Simulation summary

crystal & system & functional & remark & mean H-Ge ICOHP for added hydrogen bonded to 1 Ge [eV] & mean ICOBI per H–Ge bond, added H with 1 Ge neighbors \\
\hline
initially bare Si0.5Ge0.5(100), with buckled dimers (p(2×2)), after adsorbing 0.8 HCl per nm² & 1.23 nm² supercell & r2SCAN+rVV10 & from a provisional projection; one random arrangement of the alloy & -6.06 & 0.93 \\